Computed values

According to DFT-PBEsol, a single Bi adatom at an A step (with a square microfacet) of Ru(0001) has a distance to the closest Ru atom at the foot of the step of 2.84 Å, a Bader charge at the step's foot of 0.24 e and a magnitude of the Hirshfeld spin moment at the step's foot of 0.00 Bohr magnetons.